surface obtained by adding 1.1 O atoms per nm² to bare Al(110), recoil ejection of AlO from the surface, kick along the outward normal to the group AlO as a whole with ligands that it shared with its neighbours, which has 6 Al-Al and 2 O-Al bonds to the surface and whose Al lies 0.43 Å below the highest atom, 0.90 nm² cell at 0 K; r²SCAN; average Al-Al bond length to the surface before the kick 2.75 Å; mean oxygen-aluminum bond length to the surface before the kick 1.86 Å; intragroup Al-O bond length before the kick 1.82 Å; sum of Bader charges over the group's atoms prior to recoil -1.16 e; net atomic charge from Bader analysis of the Al atom about to be kicked 0.61 e; avg. Bader charge (bonded Al neighbors, pre-kick) 0.21 e